crystal; space group; functional; net spin moment [Bohr magnetons per atom]
CrPd12Sn3; No. 123; DFT (r2SCAN); 0.00
Cs2PuI5Cl; No. 8; r2SCAN+U; 0.00